{"compound": "PtSnGe", "space_group": "Cmce", "method": "DFT-r2SCAN", "calculated energy band gap [eV]": 0.00}
{"compound": "Cs₃K(SO₄)Te", "space_group": "Pmn2₁, #31", "method": "DFT-HSE06", "calculated energy band gap [eV]": 3.26}
{"compound": "Hf₃IrPtCuInSnSb", "space_group": "P3m1, #156", "method": "DFT-HSE06", "calculated energy band gap [eV]": 0.92}
{"compound": "Th3Te", "space_group": "P4/nmm", "method": "DFT-r2SCAN", "calculated energy band gap [eV]": 0.00}